Computed values

r²SCAN+rVV10 run on ClCuF4 (space group P2/c, #13) finished: formation energy per atom = -1.23 eV/atom
r²SCAN+rVV10 run on TiNb2Se2S4 (space group R3m) finished: formation energy per atom = -1.20 eV/atom
r²SCAN+rVV10 run on GeLuRbS3 (space group P21/m, #11) finished: formation energy per atom = -1.52 eV/atom
DFT-r2SCAN run on Ni7P4Pr2 (space group Pmn21, #31) finished: formation energy per atom = -0.87 eV/atom
DFT-r2SCAN run on KMo2O8Tl (space group P-3m1, #164) finished: formation energy per atom = -1.88 eV/atom
DFT-r2SCAN run on Ca8InZn2 (space group Imm2, #44) finished: formation energy per atom = -0.20 eV/atom
DFT-r2SCAN run on YRhIn (space group Pnma) finished: formation energy per atom = -0.84 eV/atom
DFT-r2SCAN run on CLa3Pd (space group C2/m, #12) finished: formation energy per atom = -0.42 eV/atom